Crystal	Space group	Case	Functional	Remark	Result
RuAl2	I4/mmm	(100) surface, 4.7 Å slab	PBE	-	mean distance to the nearest neighbour 2.586 Å; distance between the film's outermost nuclei 3.088 Å; shortest distance between two atoms 2.510 Å
MgNi2O4	I41/a	-	LDA	doubtful	net magnetic moment 0.28 μB/atom